We ran LDA on monoclinic ZnCdHg₄S₂Se₄ in #8 (remark: doubtful: it includes the strain energy of another functional's geometry) and found that its enthalpy of mixing ΔH_mix from the Cmc21 end members CdHg₂SSe₂ and ZnHg₂SSe₂ is 2.341 meV per atom.